First-principles data

With r²SCAN, we obtain for Ba$_{3}$Sc$_{2}$W$_{2}$O$_{12}$ (No. 224) a shear modulus of 99 GPa and a Young's modulus of 247 GPa.
With r²SCAN+U, we obtain for a (110)-oriented nickel niobate surface (No. 136) a surface energy of 1.0 J/m2.